Calculations on CaYNi4P4 in P4/mmm with DFT-r2SCAN yield a CIE L* of 73, an a* value of 1, a yellowness (b*) of 4 and a C*_ab of 4.

Calculations on FeYSi3 in I4mm with DFT-r2SCAN yield a CIE L* of 79, an a* value of 1, a yellowness (b*) of 4 and a C*_ab of 4.